First-principles data

Task: estimate the scalar-relativistic ωB97M-V result for a pair of neutral Zr and Xe atoms in vacuum (zero of energy at infinitely separated atoms, lowest electronic state obtained) (remark: not checked against measurements).
Answer: interaction energy (1.4 Å apart) 65.89 eV, interaction energy (1.5 Å apart) 46.00 eV, interaction energy (1.6 Å apart) 32.30 eV, interaction energy (1.8 Å apart) 16.10 eV, interaction energy (2 Å apart) 7.892 eV and interaction energy (2.2 Å apart) 3.829 eV

Task: estimate the scalar-relativistic ωB97M-V result for an isolated pair of neutral Ne and Mn atoms (lowest electronic state found, relative to the separate atoms) (remark: not checked against measurements).
Answer: interaction energy (1.5 Å apart) 5.437 eV, interaction energy (1.6 Å apart) 3.648 eV, interaction energy (1.8 Å apart) 1.804 eV, interaction energy (2 Å apart) 1.004 eV, interaction energy (2.2 Å apart) 0.598 eV and interaction energy (2.4 Å apart) 0.359 eV

Task: estimate the scalar-relativistic PBE0 result for a pair of neutral Ca and Cu atoms in vacuum (zero of energy at infinitely separated atoms, lowest electronic state obtained) (remark: not checked against measurements).
Answer: interaction energy (1.8 Å apart) 1.841 eV, interaction energy (2 Å apart) 0.194 eV and interaction energy (2.2 Å apart) -0.689 eV

Q: What does scalar-relativistic ωB97M-V give for a pair of neutral Tc and Sb atoms in vacuum (zero of energy at infinitely separated atoms, lowest electronic state obtained) (remark: not checked against measurements)?
A: The interaction energy (2.4 Å apart) is -1.837 eV.

Task: estimate the scalar-relativistic PBE0 result for a pair of neutral Sn and La atoms in vacuum (zero of energy at infinitely separated atoms, lowest electronic state obtained) (remark: not checked against measurements).
Answer: interaction energy (0.35 Å apart) 10071.7 eV, interaction energy (0.4 Å apart) 7025.3 eV, interaction energy (0.45 Å apart) 5026.7 eV, interaction energy (0.5 Å apart) 3687.8 eV, interaction energy (0.6 Å apart) 2028.6 eV and interaction energy (0.7 Å apart) 1205.2 eV

Q: What does scalar-relativistic r2SCAN give for a pair of neutral O and Te atoms in vacuum (zero of energy at infinitely separated atoms, lowest electronic state obtained) (remark: not checked against measurements)?
A: The interaction energy (0.5 Å apart) is 846.6 eV, the interaction energy (0.6 Å apart) is 476.2 eV, the interaction energy (0.7 Å apart) is 283.1 eV, the interaction energy (0.8 Å apart) is 176.9 eV, the interaction energy (0.9 Å apart) is 112.9 eV and the interaction energy (1 Å apart) is 68.59 eV.

Task: estimate the scalar-relativistic LDA result for an isolated pair of neutral V and Bi atoms (lowest electronic state found, relative to the separate atoms) (remark: not checked against measurements).
Answer: interaction energy (0.7 Å apart) 783.1 eV, interaction energy (0.8 Å apart) 470.3 eV and interaction energy (0.9 Å apart) 296.7 eV

Q: What does scalar-relativistic ωB97M-V give for a pair of neutral F and Y atoms in vacuum (zero of energy at infinitely separated atoms, lowest electronic state obtained) (remark: not checked against measurements)?
A: The interaction energy (1.6 Å apart) is -4.820 eV.

Q: What does scalar-relativistic LDA give for an isolated pair of neutral O and V atoms (lowest electronic state found, relative to the separate atoms) (remark: not checked against measurements)?
A: The interaction energy (0.4 Å apart) is 794.6 eV, the interaction energy (0.45 Å apart) is 580.1 eV, the interaction energy (0.5 Å apart) is 420.9 eV, the interaction energy (0.6 Å apart) is 219.7 eV, the interaction energy (0.7 Å apart) is 114.2 eV and the interaction energy (0.8 Å apart) is 59.89 eV.

Task: estimate the scalar-relativistic ωB97M-V result for an isolated pair of neutral Al and Hf atoms (lowest electronic state found, relative to the separate atoms) (remark: not checked against measurements; lacks spin-orbit coupling, which matters here).
Answer: interaction energy (1.5 Å apart) 14.29 eV, interaction energy (1.6 Å apart) 9.526 eV, interaction energy (1.8 Å apart) 4.036 eV, interaction energy (2 Å apart) 1.276 eV, interaction energy (2.2 Å apart) -0.472 eV and interaction energy (2.4 Å apart) -1.327 eV

Q: What does scalar-relativistic r2SCAN give for an isolated pair of neutral Ga and Xe atoms (lowest electronic state found, relative to the separate atoms) (remark: not checked against measurements)?
A: The interaction energy (0.7 Å apart) is 801.4 eV, the interaction energy (0.8 Å apart) is 487.8 eV, the interaction energy (0.9 Å apart) is 299.6 eV, the interaction energy (1 Å apart) is 189.2 eV, the interaction energy (1.1 Å apart) is 123.7 eV and the interaction energy (1.2 Å apart) is 83.36 eV.

Task: estimate the scalar-relativistic LDA result for an isolated pair of neutral Li and V atoms (lowest electronic state found, relative to the separate atoms) (remark: not checked against measurements).
Answer: interaction energy (1.3 Å apart) 4.290 eV, interaction energy (1.4 Å apart) 2.853 eV, interaction energy (1.5 Å apart) 1.744 eV, interaction energy (1.6 Å apart) 0.977 eV, interaction energy (1.8 Å apart) -0.110 eV and interaction energy (2 Å apart) -0.817 eV

Q: What does scalar-relativistic CCSD(T) give for a pair of neutral N and I atoms in vacuum (zero of energy at infinitely separated atoms, lowest electronic state obtained) (remark: not checked against measurements)?
A: The interaction energy (1.3 Å apart) is 13.94 eV, the interaction energy (1.4 Å apart) is 7.090 eV, the interaction energy (1.5 Å apart) is 2.965 eV, the interaction energy (1.6 Å apart) is 0.558 eV, the interaction energy (1.8 Å apart) is -1.466 eV and the interaction energy (2 Å apart) is -1.781 eV.

Q: What does scalar-relativistic LDA give for a pair of neutral C and Co atoms in vacuum (zero of energy at infinitely separated atoms, lowest electronic state obtained) (remark: not checked against measurements)?
A: The interaction energy (0.8 Å apart) is 44.51 eV, the interaction energy (0.9 Å apart) is 21.56 eV, the interaction energy (1 Å apart) is 8.857 eV, the interaction energy (1.1 Å apart) is 1.515 eV, the interaction energy (1.2 Å apart) is -2.744 eV and the interaction energy (1.3 Å apart) is -5.073 eV.

Q: What does scalar-relativistic ωB97M-V give for a pair of neutral Li and Fe atoms in vacuum (zero of energy at infinitely separated atoms, lowest electronic state obtained) (remark: not checked against measurements)?
A: The interaction energy (1.3 Å apart) is 3.884 eV, the interaction energy (1.4 Å apart) is 2.566 eV, the interaction energy (1.5 Å apart) is 1.624 eV, the interaction energy (1.6 Å apart) is 0.926 eV, the interaction energy (1.8 Å apart) is 0.016 eV and the interaction energy (2 Å apart) is -0.455 eV.

Task: estimate the scalar-relativistic LDA result for an isolated pair of neutral Ge and Pb atoms (lowest electronic state found, relative to the separate atoms) (remark: not checked against measurements).
Answer: interaction energy (0.35 Å apart) 9039.9 eV, interaction energy (0.4 Å apart) 6235.2 eV, interaction energy (0.45 Å apart) 4409.8 eV, interaction energy (0.5 Å apart) 3146.6 eV, interaction energy (0.6 Å apart) 1667.1 eV and interaction energy (0.7 Å apart) 952.9 eV

Q: What does scalar-relativistic PBE0 give for a pair of neutral Rb and Sb atoms in vacuum (zero of energy at infinitely separated atoms, lowest electronic state obtained) (remark: not checked against measurements)?
A: The interaction energy (0.7 Å apart) is 957.1 eV, the interaction energy (0.8 Å apart) is 581.1 eV, the interaction energy (0.9 Å apart) is 362.2 eV, the interaction energy (1 Å apart) is 235.2 eV, the interaction energy (1.1 Å apart) is 158.0 eV and the interaction energy (1.2 Å apart) is 108.5 eV.

Task: estimate the scalar-relativistic LDA result for a pair of neutral Rb and Tl atoms in vacuum (zero of energy at infinitely separated atoms, lowest electronic state obtained) (remark: not checked against measurements; lacks spin-orbit coupling, which matters here).
Answer: interaction energy (1.1 Å apart) 172.1 eV, interaction energy (1.2 Å apart) 114.2 eV, interaction energy (1.3 Å apart) 77.15 eV, interaction energy (1.4 Å apart) 52.82 eV, interaction energy (1.5 Å apart) 36.52 eV and interaction energy (1.6 Å apart) 25.45 eV

Task: estimate the scalar-relativistic Hartree-Fock result for a pair of neutral Ne and Ca atoms in vacuum (zero of energy at infinitely separated atoms, lowest electronic state obtained) (remark: not checked against measurements).
Answer: interaction energy (0.125 Å apart) 10104.1 eV, interaction energy (0.15 Å apart) 7406.4 eV, interaction energy (0.2 Å apart) 4301.4 eV, interaction energy (0.25 Å apart) 2695.3 eV, interaction energy (0.3 Å apart) 1806.2 eV and interaction energy (0.35 Å apart) 1281.8 eV

Q: What does scalar-relativistic ωB97M-V give for an isolated pair of neutral F and Re atoms (lowest electronic state found, relative to the separate atoms) (remark: not checked against measurements; lacks spin-orbit coupling, which matters here)?
A: The interaction energy (0.8 Å apart) is 166.2 eV, the interaction energy (0.9 Å apart) is 96.22 eV, the interaction energy (1 Å apart) is 56.02 eV, the interaction energy (1.1 Å apart) is 31.92 eV, the interaction energy (1.2 Å apart) is 17.24 eV and the interaction energy (1.3 Å apart) is 8.430 eV.

Q: What does scalar-relativistic PBE0 give for a pair of neutral Ne and Bi atoms in vacuum (zero of energy at infinitely separated atoms, lowest electronic state obtained) (remark: not checked against measurements; lacks spin-orbit coupling, which matters here)?
A: The interaction energy (0.9 Å apart) is 173.1 eV, the interaction energy (1 Å apart) is 111.4 eV, the interaction energy (1.1 Å apart) is 71.23 eV, the interaction energy (1.2 Å apart) is 45.83 eV, the interaction energy (1.3 Å apart) is 29.84 eV and the interaction energy (1.4 Å apart) is 19.73 eV.

Q: What does scalar-relativistic MP2 give for a pair of neutral Ti and Ag atoms in vacuum (zero of energy at infinitely separated atoms, lowest electronic state obtained) (remark: not checked against measurements)?
A: The interaction energy (0.3 Å apart) is 6952.9 eV, the interaction energy (0.35 Å apart) is 4668.7 eV, the interaction energy (0.4 Å apart) is 3266.9 eV, the interaction energy (0.45 Å apart) is 2356.3 eV, the interaction energy (0.5 Å apart) is 1744.9 eV and the interaction energy (0.6 Å apart) is 994.5 eV.

Task: estimate the scalar-relativistic LDA result for a pair of neutral Y and In atoms in vacuum (zero of energy at infinitely separated atoms, lowest electronic state obtained) (remark: not checked against measurements).
Answer: interaction energy (0.7 Å apart) 951.9 eV, interaction energy (0.8 Å apart) 569.1 eV, interaction energy (0.9 Å apart) 347.7 eV, interaction energy (1 Å apart) 220.6 eV, interaction energy (1.1 Å apart) 144.7 eV and interaction energy (1.2 Å apart) 97.02 eV

Task: estimate the scalar-relativistic ωB97M-V result for an isolated pair of neutral H and Pb atoms (lowest electronic state found, relative to the separate atoms) (remark: not checked against measurements; lacks spin-orbit coupling, which matters here).
Answer: interaction energy (0.45 Å apart) 199.5 eV, interaction energy (0.5 Å apart) 147.0 eV, interaction energy (0.6 Å apart) 83.61 eV, interaction energy (0.7 Å apart) 49.92 eV, interaction energy (0.8 Å apart) 30.69 eV and interaction energy (0.9 Å apart) 18.71 eV